Calculated properties

YPd4Ag in F-43m, #216 / hybrid DFT (HSE06) / calculated band gap: 0.00 eV
ordered In0.5Al0.5Te in Cm, #8 / evGW0@r2SCAN / calculated band gap: 1.06 eV
CrAu4 in C2/m, #12, (001) biaxial strain, ε = +4.5% / PBEsol+SOC / calculated band gap: 0.00 eV
CsIF in I4/mmm, #139 / DD-RSH-CAM / calculated band gap: 4.70 eV
RuCoPbO6 in P312, #149 / v2-sregTM / calculated band gap: 0.00 eV
CaAg2Se2 in P-3m1, #164 / WC / calculated band gap: 0.40 eV
HgB2C8N8 in P-3m1, #164, (0001) biaxial strain, ε = -3% / PBEsol0 / calculated band gap: 7.02 eV
Y2Mn4SnSi3 in Amm2, #38 / MS-B86bl / calculated band gap: 0.00 eV